Computed values

Crystal & Theory & Remark & Refractive index at 1550 nm \\
\hline
amorphous Ge24As18Te58 & r2SCAN with HSE06's shift & a learned potential made the glass & 4.203 \\